| crystal | symmetry | functional | mean net atomic charge of Cs from Bader analysis [e] | mean net atomic charge of I from Bader analysis [e] | mean net atomic charge of Br from Bader analysis [e] |
|---|---|---|---|---|---|
| Cs6IBr5 | C2/m | r2SCAN+rVV10 | 0.83 | -0.80 | -0.84 |